DFT results

TiLaGe2 (001) surface in Cmcm, film 8.3 angstroms in thickness / DFT-LDA / E_vac − EF: 3.52 eV
Pt3Se4Te2 in P3m1, isolated sheet, 1 monolayer / DFT-LDA (remark: doubtful) / E_vac − EF: 5.33 eV
NbTiO4 (100) surface in Cmmm, film 10.0 angstroms in thickness / DFT (PBE) / E_vac − EF: 4.73 eV
Sc4AlN5 in C2/m, (100) surface, 18.0 Å film / DFT (PBE) / E_vac − EF: 3.20 eV
NbAsP, (100) thin film, thickness ≈ 8 Å, indices referred to the ordered cell, Ge substituted for the outermost As / r2SCAN meta-GGA / E_vac − EF: 3.93 eV
AuCu3-type Sn3Y (111) surface, film 8.1 angstroms in thickness / DFT (PBEsol) / E_vac − EF: 4.08 eV
Ni2Cu3 in C2/m, (100) surface, 7.2 Å film / DFT-LDA / E_vac − EF: 5.15 eV
HfSeTe in P3m1, isolated sheet, N = 2 layers / optB88-vdW (remark: doubtful) / E_vac − EF: 5.01 eV